Relaxed structures from a DFT study of randomly placed Re atoms on Ir sites in Ir (Fm-3m); 2.9 per 100 lattice sites

They can include metastable forms, forms that only their symmetry keeps from distorting, and reference structures, such as a clean host or a free molecule. Many lattices were held, and may come from another functional. Learned potentials proposed many of the starting structures, and made any amorphous part.

A periodic cell (202 Ir and 6 Re atoms), relaxed in PBEsol with the lattice free:
208
Lattice="3.8404 -9.5879 9.5884 3.8353 -7.6726 -11.5061 13.4243 5.7496 0.0037" pbc="T T T"
Ir 5.788 -7.672 -9.597
Ir 7.669 -5.757 -9.589
Ir 11.51 -5.75 -9.583
Ir 13.435 -3.852 -9.588
Ir 9.592 -3.844 -9.592
Ir 17.236 -3.848 -9.577
Ir 15.343 -1.921 -9.584
Ir 5.757 -9.586 -7.687
Ir 9.582 -9.589 -7.685
Ir 3.827 -7.674 -7.659
Ir 7.674 -7.69 -7.683
Ir 11.518 -7.676 -7.665
Ir 5.763 -5.762 -7.682
Ir 9.592 -5.762 -7.674
Ir 13.436 -5.758 -7.681
Ir 17.252 -5.757 -7.686
Ir 15.342 -3.86 -7.683
Ir 7.671 -3.836 -7.665
Ir 11.511 -3.84 -7.672
Ir 13.426 -1.924 -7.665
Ir 15.339 -0.006 -7.668
Ir 9.591 -11.509 -5.757
Ir 7.671 -9.591 -5.757
Ir 5.752 -7.675 -5.757
Ir 9.59 -7.676 -5.758
Ir 13.429 -7.673 -5.753
Ir 17.261 -7.67 -5.756
Ir 3.827 -5.761 -5.75
Ir 9.591 -3.84 -5.755
Ir 13.427 -3.837 -5.755
Ir 7.68 -1.931 -5.773
Ir 5.764 -11.507 -5.747
Ir 11.523 -9.591 -5.743
Ir 11.497 -5.757 -5.743
Ir 15.345 -5.755 -5.745
Ir 7.668 -5.745 -5.743
Ir 5.749 -3.835 -5.746
Ir 17.251 -3.837 -5.737
Ir 11.509 -1.92 -5.749
Ir 15.342 -1.897 -5.725
Ir 13.435 -0.002 -5.735
Ir 15.343 1.903 -5.735
Ir 9.593 -13.43 -3.834
Ir 7.678 -11.509 -3.837
Ir 11.5 -11.5 -3.832
Ir 15.346 -11.51 -3.83
Ir 5.765 -9.602 -3.839
Ir 9.591 -9.59 -3.839
Ir 13.428 -9.595 -3.832
Ir 17.263 -9.593 -3.832
Ir 3.828 -7.658 -3.836
Ir 7.673 -7.676 -3.84
Ir 11.51 -7.676 -3.833
Ir 15.341 -7.675 -3.838
Ir 19.176 -7.675 -3.832
Ir 5.759 -5.751 -3.834
Ir 9.588 -5.758 -3.834
Ir 13.426 -5.756 -3.838
Ir 17.262 -5.76 -3.833
Ir 11.498 -3.851 -3.836
Ir 3.828 -3.84 -3.83
Ir 7.666 -3.833 -3.83
Ir 15.343 -3.843 -3.833
Ir 5.755 -1.903 -3.813
Ir 9.59 -1.918 -3.836
Ir 13.438 -1.909 -3.836
Ir 7.678 0.009 -3.83
Ir 11.502 -0.002 -3.829
Re 15.338 -0.003 -3.832
Ir 13.441 1.904 -3.827
Ir 9.6 -15.359 -1.916
Ir 7.664 -13.412 -1.915
Ir 11.511 -13.428 -1.92
Ir 15.358 -13.43 -1.928
Ir 5.752 -11.507 -1.917
Ir 9.589 -11.511 -1.919
Ir 13.428 -11.518 -1.917
Ir 17.267 -11.514 -1.916
Ir 7.675 -9.59 -1.917
Ir 11.508 -9.59 -1.912
Ir 15.342 -9.594 -1.917
Ir 19.18 -9.597 -1.911
Ir 5.756 -7.67 -1.919
Ir 9.594 -7.676 -1.915
Ir 13.427 -7.674 -1.915
Ir 17.261 -7.678 -1.913
Ir 3.826 -5.764 -1.94
Ir 7.681 -5.768 -1.919
Ir 11.512 -5.756 -1.917
Ir 15.343 -5.754 -1.917
Ir 1.941 -3.83 -1.934
Ir 5.743 -3.821 -1.912
Ir 9.59 -3.835 -1.914
Ir 13.433 -3.838 -1.919
Ir 17.265 -3.837 -1.917
Re 3.825 -1.924 -1.913
Ir 7.686 -1.924 -1.922
Ir 11.519 -1.944 -1.927
Ir 15.339 -1.903 -1.926
Ir 5.747 -0.005 -1.906
Ir 9.578 0.01 -1.912
Ir 13.426 -0.01 -1.924
Ir 11.515 1.911 -1.922
Ir 13.409 3.831 -1.922
Ir 7.668 -15.337 0.002
Ir 9.591 -13.428 -0.001
Ir 7.673 -11.507 0.004
Ir 11.509 -11.513 0.002
Ir 15.336 -11.489 0.014
Ir 5.756 -9.585 -0.004
Ir 9.591 -9.595 0.003
Ir 13.421 -9.591 0
Ir 17.263 -9.595 0.005
Ir 3.84 -7.662 -0.005
Ir 7.675 -7.674 0.001
Ir 11.511 -7.673 0.003
Ir 15.344 -7.675 0.001
Ir 19.178 -7.674 0.012
Ir 9.595 -5.753 0
Ir 13.431 -5.755 0.004
Ir 17.264 -5.759 0.001
Ir 5.763 -5.746 0.011
Ir 3.83 -3.807 -0.004
Ir 7.677 -3.845 0.002
Ir 11.511 -3.836 0
Ir 15.347 -3.847 0.01
Ir 1.954 -1.898 0.012
Ir 5.715 -1.91 -0.002
Ir 9.583 -1.914 0.002
Ir 13.428 -1.915 0
Re 3.839 -0.007 -0.005
Ir 7.672 0.009 -0.008
Ir 11.49 0.009 0.026
Ir 15.343 0.007 0.008
Ir 5.761 1.903 -0.005
Ir 9.587 1.915 0.002
Ir 13.406 1.904 0.01
Ir 11.513 3.816 0.012
Ir 13.423 5.745 0.005
Ir 7.676 -13.428 1.924
Ir 5.755 -11.491 1.912
Ir 9.589 -11.511 1.924
Ir 13.431 -11.512 1.918
Ir 7.678 -9.589 1.923
Ir 11.506 -9.59 1.923
Ir 15.334 -9.588 1.914
Ir 5.754 -7.67 1.915
Ir 9.597 -7.674 1.921
Ir 13.426 -7.671 1.923
Ir 17.266 -7.676 1.923
Ir 3.835 -5.762 1.925
Ir 7.685 -5.762 1.917
Ir 11.512 -5.754 1.922
Ir 15.346 -5.758 1.92
Ir 1.933 -3.818 1.908
Ir 5.742 -3.822 1.914
Ir 9.594 -3.834 1.92
Ir 13.429 -3.836 1.922
Ir 17.265 -3.838 1.92
Re 3.834 -1.914 1.916
Ir 7.675 -1.939 1.936
Ir 11.505 -1.924 1.917
Ir 15.354 -1.931 1.915
Ir 5.737 -0.012 1.905
Ir 9.592 0.011 1.92
Ir 13.404 -0.001 1.914
Re 11.525 1.919 1.936
Ir 7.675 -11.508 3.839
Ir 5.761 -9.592 3.842
Ir 9.593 -9.59 3.846
Ir 13.431 -9.588 3.838
Ir 3.841 -7.67 3.837
Ir 7.665 -7.663 3.821
Ir 11.509 -7.673 3.836
Ir 15.359 -7.674 3.827
Ir 5.756 -5.751 3.835
Ir 9.594 -5.757 3.84
Ir 13.428 -5.757 3.843
Ir 17.255 -5.76 3.828
Ir 3.832 -3.826 3.824
Ir 7.672 -3.84 3.838
Ir 11.51 -3.827 3.828
Ir 15.341 -3.839 3.838
Ir 9.593 -1.918 3.842
Ir 13.425 -1.915 3.835
Ir 11.507 0.011 3.826
Ir 15.342 0 3.835
Ir 7.675 -5.75 5.749
Ir 17.258 -3.839 5.742
Ir 5.766 -11.499 5.769
Ir 7.68 -9.604 5.771
Ir 5.762 -7.676 5.757
Ir 9.607 -7.678 5.774
Ir 13.42 -7.676 5.767
Ir 3.841 -5.761 5.758
Ir 11.51 -5.77 5.77
Ir 15.335 -5.745 5.759
Ir 9.593 -3.844 5.757
Ir 13.424 -3.841 5.757
Ir 11.511 -1.935 5.764
Ir 15.34 -1.917 5.751
Ir 5.777 -9.604 7.685
Ir 3.835 -7.659 7.675
Ir 7.673 -7.679 7.684
Re 11.512 -7.664 7.664
Ir 9.603 -5.772 7.676
Ir 13.418 -5.774 7.676
Ir 15.362 -3.815 7.664

A periodic cell (202 Ir and 6 Re atoms), relaxed in PBEsol with the lattice free:
208
Lattice="3.8344 -7.6734 -11.5093 -11.509 3.8346 -7.6735 7.6726 11.5084 -3.8342" pbc="T T T"
Ir -1.934 3.846 -21.101
Ir 0.002 5.747 -21.099
Ir -5.769 -1.912 -19.184
Ir -3.838 -0.004 -19.181
Ir -1.928 1.918 -19.173
Ir -3.841 3.831 -19.178
Ir 0.002 3.831 -19.188
Ir -1.916 5.748 -19.183
Ir 1.907 5.76 -19.156
Ir -0.001 7.671 -19.177
Ir -5.756 -3.841 -17.267
Ir -7.676 -1.923 -17.262
Ir -3.836 -1.925 -17.262
Ir -5.757 -0.004 -17.262
Ir -3.836 1.914 -17.261
Ir -0.001 1.914 -17.271
Ir 3.834 1.916 -17.267
Ir -1.917 3.832 -17.266
Ir 1.916 3.832 -17.264
Ir 5.749 3.834 -17.266
Ir -3.839 5.754 -17.264
Ir -0.001 5.753 -17.258
Ir 3.836 5.754 -17.259
Ir -1.931 7.672 -17.271
Ir 1.918 7.672 -17.265
Ir 0.002 9.592 -17.258
Ir -1.932 -0.003 -17.248
Ir -3.836 -3.85 -15.357
Ir 1.917 -1.924 -15.35
Ir -7.685 -0.003 -15.356
Ir 0.01 -0.004 -15.361
Ir -3.838 3.849 -15.359
Ir -1.916 5.743 -15.357
Ir 1.935 9.579 -15.355
Ir -1.918 -5.756 -15.34
Ir 0.001 -3.836 -15.349
Ir -5.755 -1.923 -15.343
Ir -1.922 -1.909 -15.327
Ir -3.842 -0.004 -15.349
Ir 3.833 -0.003 -15.347
Ir -5.754 1.918 -15.349
Ir -1.917 1.914 -15.343
Ir 1.914 1.918 -15.344
Ir 5.753 1.918 -15.345
Ir -0.001 3.836 -15.342
Ir 3.833 3.836 -15.345
Ir 7.672 3.836 -15.346
Ir 1.914 5.769 -15.329
Ir 5.752 5.753 -15.34
Ir -3.831 7.672 -15.341
Ir 0 7.665 -15.325
Ir 3.821 7.669 -15.327
Ir -1.911 9.589 -15.343
Ir -0.014 -5.754 -13.417
Ir -1.911 -3.837 -13.441
Ir 1.918 -3.837 -13.433
Ir -3.839 -1.907 -13.412
Ir -0.003 -1.922 -13.425
Ir 3.838 -1.909 -13.418
Ir -9.587 0 -13.422
Ir -5.737 0.01 -13.426
Ir -1.933 -0.003 -13.412
Ir 1.914 -0.004 -13.429
Ir 5.752 -0.002 -13.427
Ir -7.658 1.903 -13.423
Ir -3.838 1.906 -13.411
Ir -0.002 1.92 -13.427
Ir 3.834 1.919 -13.428
Ir 7.668 1.917 -13.42
Ir -5.753 3.833 -13.423
Ir -1.932 3.818 -13.437
Ir 1.916 3.833 -13.426
Ir 5.768 3.822 -13.424
Ir 9.587 3.834 -13.421
Ir -3.833 5.754 -13.424
Ir 0.009 5.77 -13.421
Ir 3.828 5.766 -13.43
Ir 7.668 5.753 -13.426
Ir -5.765 7.671 -13.437
Ir -1.922 7.686 -13.416
Re 1.928 7.673 -13.439
Ir 5.754 7.674 -13.426
Ir -3.827 9.586 -13.411
Ir 0.006 9.576 -13.413
Ir -1.921 11.51 -13.417
Ir 1.918 -5.76 -11.512
Ir 0.009 -3.85 -11.51
Ir 3.834 -3.835 -11.511
Ir -1.936 -1.904 -11.505
Ir 1.917 -1.921 -11.51
Ir 5.753 -1.92 -11.507
Ir -7.676 -0.006 -11.504
Re -3.835 -0.005 -11.509
Ir 0.004 -0.001 -11.506
Ir 3.833 -0.002 -11.509
Ir -9.599 1.927 -11.526
Ir -5.746 1.898 -11.513
Ir -1.921 1.906 -11.518
Ir 1.914 1.92 -11.508
Ir 5.749 1.917 -11.51
Ir -7.69 3.844 -11.509
Ir -3.837 3.844 -11.505
Ir 3.835 3.838 -11.511
Ir 7.672 3.834 -11.503
Ir 0.009 3.855 -11.504
Ir -5.766 5.752 -11.52
Ir -1.919 5.758 -11.495
Ir 1.925 5.757 -11.519
Ir 5.752 5.754 -11.508
Ir 9.585 5.757 -11.506
Ir -3.806 7.684 -11.496
Ir -0.015 7.682 -11.508
Ir 3.817 7.662 -11.513
Ir 7.667 7.675 -11.508
Ir -5.756 9.587 -11.505
Re -1.925 9.578 -11.509
Ir 1.919 9.572 -11.522
Ir -3.824 11.493 -11.503
Ir -0.004 11.503 -11.495
Ir -1.923 13.427 -11.507
Ir 1.916 -3.836 -9.592
Ir -3.852 -1.914 -9.601
Ir -0.008 -1.928 -9.606
Ir 3.832 -1.917 -9.588
Ir -5.751 0.01 -9.586
Ir -1.925 0.012 -9.6
Ir 1.912 0.001 -9.587
Ir 5.749 -0.001 -9.588
Ir -7.662 1.909 -9.58
Ir -3.858 1.906 -9.605
Ir -0.007 1.918 -9.596
Ir 3.847 1.911 -9.602
Ir -9.589 3.832 -9.59
Ir -5.766 3.806 -9.582
Ir -1.921 3.833 -9.588
Ir 1.927 3.808 -9.575
Ir 5.752 3.836 -9.592
Ir -7.658 5.75 -9.579
Ir -3.826 5.762 -9.591
Ir -0.008 5.784 -9.605
Ir 3.831 5.752 -9.592
Ir 7.671 5.756 -9.586
Ir -5.757 7.669 -9.593
Re -1.929 7.675 -9.581
Ir 1.92 7.676 -9.586
Ir 5.763 7.677 -9.579
Ir -7.669 9.587 -9.59
Ir -3.812 9.583 -9.604
Ir -0.024 9.578 -9.606
Ir 3.817 9.58 -9.598
Ir -1.914 11.497 -9.607
Ir 1.928 11.538 -9.593
Ir 0.012 13.419 -9.604
Ir -1.909 -1.925 -7.676
Ir 1.915 -1.915 -7.671
Ir -3.849 0.009 -7.671
Ir 3.833 -0.003 -7.668
Re -5.737 1.928 -7.674
Ir -1.902 1.918 -7.663
Ir 1.903 1.915 -7.657
Ir 5.751 1.919 -7.671
Ir -7.66 3.818 -7.674
Ir -3.849 3.829 -7.666
Ir -0.005 3.823 -7.661
Ir 3.83 3.837 -7.672
Ir 5.742 5.749 -7.68
Ir -5.751 5.76 -7.677
Ir -1.904 5.766 -7.677
Ir 1.909 5.752 -7.675
Ir -3.825 7.672 -7.693
Ir -0.01 7.673 -7.687
Ir 3.836 7.67 -7.674
Ir 7.673 7.672 -7.666
Ir -1.917 9.576 -7.686
Ir 1.924 9.575 -7.653
Ir 5.755 9.594 -7.672
Ir -0.002 11.506 -7.677
Ir 3.842 11.508 -7.676
Ir 0.005 0.011 -7.648
Ir -0.002 -1.923 -5.756
Ir -1.912 0.012 -5.758
Ir 1.904 0.014 -5.755
Ir -3.851 1.919 -5.77
Re -0.005 1.919 -5.754
Ir 3.84 1.918 -5.754
Ir -5.753 3.825 -5.767
Ir 1.903 3.823 -5.757
Ir -3.852 5.765 -5.761
Ir 0.002 5.756 -5.753
Ir 3.849 5.764 -5.752
Ir -1.917 7.668 -5.756
Ir 5.76 7.671 -5.752
Ir 3.839 9.593 -5.755
Ir 5.759 11.51 -5.758
Ir -1.913 3.813 -5.745
Ir 1.932 7.668 -5.741
Ir 7.672 9.579 -5.74
Ir -0.001 0.013 -3.851
Ir -1.892 1.92 -3.837
Ir 1.906 1.917 -3.849
Ir 0.005 3.823 -3.85
Ir 3.836 3.835 -3.836
Ir 1.917 5.753 -3.838
Ir 3.839 7.672 -3.832
Ir 5.742 9.603 -3.834
Ir 0.003 1.92 -1.913
Ir 1.919 3.835 -1.919
Ir -0.002 -0.001 -0.002

A periodic cell (202 Ir and 6 Re atoms), relaxed in PBEsol with the lattice free:
208
Lattice="-0.0015 11.503 -7.6686 0 -7.6702 -11.5053 -15.3532 0.0013 -0.0009" pbc="T T T"
Ir -3.83 3.834 -19.16
Ir -0.014 3.833 -19.163
Ir -11.532 1.913 -17.26
Ir -7.663 1.92 -17.257
Ir -3.814 1.917 -17.257
Ir -0.023 1.936 -17.257
Ir -13.43 3.829 -17.261
Ir -9.582 3.846 -17.258
Ir -5.774 3.846 -17.26
Re -1.922 3.83 -17.259
Ir -11.518 -0.013 -15.351
Ir -9.598 1.907 -15.354
Ir -1.921 1.933 -15.351
Ir -3.829 3.836 -15.354
Ir -0.014 3.83 -15.351
Ir -13.458 5.739 -15.351
Ir -9.593 5.735 -15.357
Ir -5.749 5.738 -15.363
Ir -1.912 5.727 -15.35
Ir -1.918 -1.915 -15.34
Ir -15.35 0.002 -15.342
Ir -7.68 0.002 -15.341
Ir -3.838 0.002 -15.34
Ir -13.437 1.924 -15.34
Ir -5.754 1.923 -15.34
Ir -11.516 3.835 -15.338
Ir -7.675 3.852 -15.347
Ir -13.435 -3.837 -13.424
Ir -9.596 -3.834 -13.42
Ir -5.757 -3.84 -13.414
Ir -1.92 -3.826 -13.434
Ir -11.517 -1.917 -13.414
Ir -7.665 -1.906 -13.419
Ir -3.84 -1.92 -13.42
Ir -0.01 -1.918 -13.414
Ir -13.434 0.004 -13.43
Ir -9.598 0.003 -13.425
Ir -5.755 0.005 -13.424
Ir -1.922 -0.009 -13.414
Ir -11.514 1.931 -13.415
Ir -7.68 1.905 -13.415
Ir -3.837 1.921 -13.428
Ir -0.002 1.914 -13.428
Ir -13.422 3.836 -13.41
Ir -5.775 3.84 -13.415
Ir -1.92 3.834 -13.414
Ir -9.595 3.852 -13.417
Ir -15.352 5.753 -13.424
Ir -11.513 5.758 -13.402
Ir -7.69 5.76 -13.405
Ir -3.832 5.756 -13.412
Ir -7.673 -7.658 -11.494
Ir -13.436 -5.752 -11.501
Ir -9.581 -5.759 -11.5
Ir -5.767 -5.76 -11.499
Ir -1.923 -5.763 -11.485
Ir -11.512 -3.837 -11.503
Ir -7.677 -3.847 -11.487
Ir -3.842 -3.843 -11.498
Ir -0.001 -3.843 -11.502
Ir -13.447 -1.918 -11.52
Ir -9.604 -1.923 -11.525
Ir -5.748 -1.922 -11.52
Ir -1.91 -1.918 -11.512
Ir -11.514 0.001 -11.505
Ir -7.678 -0.004 -11.496
Ir -3.842 -0.002 -11.501
Ir 0 0 -11.504
Ir -13.445 1.904 -11.503
Ir -9.594 1.919 -11.513
Ir -5.749 1.913 -11.513
Ir -1.92 1.914 -11.505
Ir -15.35 3.831 -11.508
Ir -11.501 3.847 -11.503
Ir -7.691 3.845 -11.509
Ir -3.842 3.83 -11.508
Re -9.595 5.746 -11.497
Ir -5.754 5.744 -11.501
Ir -13.439 5.755 -11.503
Ir -1.922 5.751 -11.51
Ir -15.351 7.67 -11.505
Ir -11.502 7.661 -11.505
Ir -7.691 7.662 -11.512
Ir -3.845 7.672 -11.508
Re -7.671 -5.751 -9.585
Ir -3.823 -5.764 -9.587
Ir -0.014 -5.766 -9.589
Ir -11.521 -5.748 -9.584
Ir -13.417 -3.823 -9.586
Ir -9.584 -3.835 -9.575
Ir -5.783 -3.821 -9.577
Ir -1.927 -3.827 -9.587
Ir -11.51 -1.908 -9.573
Ir -7.678 -1.913 -9.562
Ir -3.847 -1.913 -9.578
Ir 0.001 -1.922 -9.587
Ir -13.431 -0.002 -9.585
Ir -9.593 -0.02 -9.57
Ir -5.763 -0.016 -9.573
Ir -1.923 -0.001 -9.583
Ir -15.352 1.914 -9.586
Ir -11.512 1.906 -9.599
Ir -7.681 1.917 -9.584
Ir -3.84 1.911 -9.587
Ir -13.431 3.837 -9.589
Ir -9.596 3.848 -9.606
Ir -5.763 3.831 -9.59
Ir -1.919 3.832 -9.588
Ir -3.841 5.75 -9.587
Ir -0.008 5.749 -9.603
Ir -11.507 5.75 -9.607
Ir -7.678 5.751 -9.61
Ir -13.432 7.665 -9.584
Ir -9.598 7.653 -9.6
Ir -5.759 7.667 -9.587
Ir -1.922 7.655 -9.595
Ir -11.516 9.594 -9.597
Ir -7.68 9.57 -9.6
Ir -3.838 9.589 -9.58
Ir -0.002 9.583 -9.577
Ir -11.493 -3.825 -7.67
Ir -7.681 -3.822 -7.673
Ir -3.856 -3.825 -7.673
Ir -0.003 -3.837 -7.67
Ir -13.439 -1.92 -7.666
Re -9.601 -1.906 -7.681
Re -5.754 -1.921 -7.664
Ir -1.916 -1.92 -7.668
Ir -15.352 0.001 -7.669
Ir -11.501 -0.008 -7.669
Ir -7.676 -0.029 -7.669
Ir -3.857 -0.014 -7.669
Ir -13.444 1.934 -7.671
Ir -9.608 1.926 -7.658
Ir -5.748 1.937 -7.674
Ir -1.908 1.927 -7.67
Ir -15.35 3.839 -7.67
Ir -11.514 3.848 -7.66
Ir -7.684 3.833 -7.672
Ir -3.836 3.833 -7.67
Ir -1.917 5.747 -7.67
Ir -9.609 5.753 -7.652
Ir -5.748 5.752 -7.66
Ir -15.352 7.671 -7.669
Ir -11.517 7.656 -7.665
Ir -7.683 7.668 -7.675
Ir -3.837 7.673 -7.669
Ir -13.439 9.583 -7.678
Ir -9.596 9.595 -7.657
Ir -5.757 9.587 -7.67
Ir -1.92 9.598 -7.664
Ir -11.518 11.501 -7.667
Ir -13.434 5.747 -7.646
Ir -13.428 -3.835 -5.757
Ir -9.594 -3.833 -5.754
Ir -5.762 -3.827 -5.769
Ir -11.499 -1.922 -5.767
Ir -7.677 -1.912 -5.772
Ir -3.857 -1.915 -5.768
Ir 0.001 -1.917 -5.753
Ir -13.432 0.003 -5.754
Ir -9.593 -0.012 -5.759
Ir -5.762 -0.011 -5.765
Ir -1.925 -0.002 -5.755
Ir -7.664 1.903 -5.756
Ir -3.84 1.915 -5.751
Ir -13.421 3.848 -5.751
Ir -9.607 3.847 -5.754
Ir -5.761 3.832 -5.75
Ir -7.674 5.749 -5.754
Re -11.52 5.754 -5.759
Ir -3.838 5.755 -5.752
Ir -0.005 5.758 -5.751
Ir -13.414 7.647 -5.753
Ir -9.612 7.659 -5.756
Ir -5.772 7.662 -5.752
Ir -1.924 -3.821 -5.744
Ir -11.515 1.908 -5.75
Ir -0.011 1.906 -5.744
Ir -1.917 3.833 -5.749
Ir -1.916 7.661 -5.75
Ir -13.457 -1.908 -3.826
Ir -9.606 -1.908 -3.822
Ir -5.736 -1.907 -3.82
Ir -1.909 -1.917 -3.82
Ir -11.515 0.001 -3.842
Ir -7.677 -0.003 -3.839
Ir -3.839 0.001 -3.835
Ir 0 0.003 -3.832
Ir -13.434 1.921 -3.838
Ir -9.596 1.933 -3.826
Ir -5.758 1.927 -3.823
Ir -1.92 1.913 -3.833
Ir -15.349 3.84 -3.839
Ir -11.516 3.849 -3.85
Ir -7.68 3.838 -3.834
Ir -3.839 3.837 -3.835
Ir -13.423 5.753 -3.841
Ir -9.61 5.753 -3.846
Ir -5.759 5.752 -3.835
Ir -13.425 0.002 -1.927
Ir -9.594 0 -1.915
Ir -5.771 0.002 -1.925
Ir -1.918 0.001 -1.921
Ir -11.525 1.909 -1.916
Ir -7.679 1.92 -1.925
Ir -3.824 1.916 -1.924
Ir -0.002 1.919 -1.916
